Within r2SCAN, Sc5SbBi4 (Immm, orthorhombic) is found to have an enthalpy of formation of -0.9 eV atom⁻¹.

Tl2MnSiSe4 (I-42m) was studied in r²SCAN+rVV10, where its enthalpy of formation equals -0.7 eV atom⁻¹.